Calculated properties

| Crystal | Symmetry | Theory | Result | experimental value |
|---|---|---|---|---|
| CuBr | P63/mmc | r2SCAN+D4 | mass density 6.28 g/cm³ | CuBr (zincblende, F-43m): density = 5.17 g/cm³ |
| KMgBe3F9 | R3 | r2SCAN | mass density 2.20 g/cm³; energy relative to competing phases 12 meV per atom; cohesive energy 5.11 eV/atom | - |
| BaOs4B4 | P42/n | PBE | mass density 12.95 g/cm³; energy relative to competing phases 75 meV per atom; cohesive energy 6.87 eV/atom; density of states at the Fermi energy 0.76 per eV per atom | - |
| Na2AlMoF6 | I4/mmm | r2SCAN+U | mass density 3.03 g/cm³; energy relative to competing phases 435 meV per atom | - |
| BaAl2 | Fd-3m | r2SCAN | mass density 4.13 g/cm³; energy relative to competing phases 60 meV per atom; cohesive energy 3.31 eV/atom; density of states at the Fermi energy 0.52 per eV per atom | - |
| HgTa2O6 | Fm-3m | r2SCAN | mass density 8.95 g/cm³; cohesive energy 6.08 eV/atom; density of states at the Fermi energy 0.153 per eV per atom | - |
| UIrAl | P-62m | r2SCAN | mass density 13.34 g/cm³; cohesive energy 6.20 eV/atom; density of states at the Fermi energy 0.60 per eV per atom | - |
| Mg2Si | P6222 | PBE | mass density 2.15 g/cm³; cohesive energy 2.53 eV/atom; density of states at the Fermi energy 0.48 per eV per atom | Mg2Si (Fm-3m): density = 1.94 g/cm³ (300 K) |
| Fe3Co4NiGa2 | R3m | PBEsol | mass density 8.89 g/cm³; density of states at the Fermi energy 1.12 per eV per atom | - |
| LiH2PO4 | Fdd2 | r2SCAN | mass density 2.37 g/cm³; energy relative to competing phases 67 meV per atom; cohesive energy 4.51 eV/atom | LiH2PO4 (Pna21): density = 2.03 g/cm³ |
| LuMn6Al6 | Imm2 | r2SCAN | mass density 5.56 g/cm³; energy relative to competing phases 35 meV per atom; cohesive energy 3.79 eV/atom; density of states at the Fermi energy 0.47 per eV per atom | - |
| ScCoGa | Pnma | r2SCAN | mass density 6.23 g/cm³; energy relative to competing phases 78 meV per atom; cohesive energy 4.30 eV/atom; density of states at the Fermi energy 0.60 per eV per atom | - |